DFT results

crystal	space group	method	remark	result
Ba$_3$B$_6$O$_{11}$F$_2$	P2$_1$	r²SCAN	signs depend on the cell's orientation	SHG coefficient d$_{22}$ 1.25 pm/V; SHG coefficient d$_{16}$ -0.89 pm/V; SHG coefficient d$_{14}$ -0.62 pm/V; SHG coefficient d$_{23}$ -0.51 pm/V
SmBS$_3$	Pna2$_1$	r²SCAN	signs depend on the cell's orientation	SHG coefficient d$_{32}$ 20.0 pm/V; SHG coefficient d$_{33}$ -17.5 pm/V; SHG coefficient d$_{31}$ -4.06 pm/V
Pb3ZrTi2O9	Cm	r²SCAN	signs depend on the cell's orientation	SHG coefficient d$_{33}$ -12.6 pm/V; SHG coefficient d$_{12}$ 11.8 pm/V; SHG coefficient d$_{11}$ 11.1 pm/V; SHG coefficient d$_{31}$ 8.85 pm/V; SHG coefficient d$_{32}$ -8.23 pm/V; SHG coefficient d$_{13}$ 1.88 pm/V
barium tetrafluoridobromate(III)	I-4	r²SCAN	signs depend on the cell's orientation	SHG coefficient d$_{31}$ -0.49 pm/V; SHG coefficient d$_{14}$ -0.40 pm/V